Simulation summary

r²SCAN on HSE06 geometries run on beta-trisilicon tetranitride, C_N-O_i associate, charge 0, spin 1/2, on the N site with 3 Si at a mean 1.74 Å, about Cs symmetry, nucleus: N with 3 Si at 1.72 to 1.74 Å, 4.01 Å from the atom with the most spin, mean of 2 alike (remark: in a test radical the isotropic part was over 25% off the all-electron value) finished: ¹⁴N Fermi contact hyperfine constant = 1.65 MHz, ¹⁴N anisotropic hyperfine constant b (A∥ = a + 2b) = 1.18 MHz